DFT results

## FeCo2NiB4 (space group Pm, monoclinic), at p = 8 GPa
DFT (PBE) results
length of lattice vector a: 3.904 Å
unit cell dimension b: 3.028 Å
unit-cell edge length c: 5.158 Å
crystallographic density Dx: 7.506 g/cm^3
average nearest-neighbor distance: 1.946 Å
minimum first-shell coordination distance d_min of Fe: 2.071 Å

## GaAlPSb (space group Pmm2, orthorhombic)
DFT-LDA results
remark: doubtful: the gap is so narrow that the bands may be inverted
CBM effective mass: 0.15 m_e